AlCu3Ti2 [No. 194], (10-10) slab, 4.3 Å film by DFT-HSE06 => DOS within ~0.2 eV of E_F 0.313 states/eV per atom, near-E_F spin polarization 14.34 %, maximum atom-resolved spin moment 1.342 Bohr magnetons